[optB88-vdW//rev-vdW-DF2] reaction CO* → C* + O* on Rh(111) precovered with 4.0 CHC per nm², surface cell area 1.01 nm² (remark: the same calculation in rev-vdW-DF2 missed its lab check on clean surfaces' barriers; the surface itself rearranges; the layer rearranges into a lower form than its reference; the barrier may be too high, as the path starts above the reactants' lowest state; the layer rearranges into a higher form than its reference, and a lower one may exist): reverse reaction barrier with respect to separately adsorbed products = 1.85 eV
[rev-vdW-DF2] N2_ads → 2 N_ads on Ru(0001) (NH precoverage = 9.8 nm⁻²), surface cell area 1.02 nm² (remark: this method missed its lab check on clean surfaces' barriers; the barrier may be too high, as the path starts above the reactants' lowest state; the layer rearranges into a higher form than its reference, and a lower one may exist): reverse reaction barrier with respect to separately adsorbed products = 2.07 eV, transition-state energy relative to the gas-phase reactant = 2.01 eV, transition-state energy relative to that on the clean surface, both referenced to the gas phase = 1.31 eV
[optB88-vdW//rev-vdW-DF2] the reaction NH* → H* + N* on Mo(110) precovered with 12.5 NH per nm², 1.12 nm² cell (remark: the same calculation in rev-vdW-DF2 missed its lab check on clean surfaces' barriers): reverse reaction barrier with respect to separately adsorbed products = 1.58 eV, transition-state energy relative to that on the clean surface, both referenced to the gas phase = 1.12 eV
[RPBE//rev-vdW-DF2] decomposition of adsorbed SiH3Cl to adsorbed SiH2Cl and adsorbed H on silicon-terminated C54 TiSi2(111) with 10.3 preadsorbed chlorine atoms per square nanometer, surface cell area 1.36 nm² (remark: the surface itself rearranges; the layer rearranges into a lower form than its reference; an adsorbed state may be short-lived; the layer has a lower arrangement that the search missed; counts from the reactant's rearranged layer; the top may be too high, as its layer is in a higher form than the reactant's; may include a further rebuilding of the surface): reverse reaction barrier with respect to separately adsorbed products = 1.56 eV
[rev-vdW-DF2] HCl* dissociation into Cl* and H* on O-precovered, Si-terminated tetragonal MoSi2(112) (14.5 O/nm²), surface cell area 1.24 nm² (remark: this method missed its lab check on clean surfaces' barriers; the surface itself rearranges; the layer rearranges into a higher form than its reference, and a lower one may exist; the layer has a lower arrangement that the search missed; may include a further rebuilding of the surface): reverse reaction barrier with respect to separately adsorbed products = 1.98 eV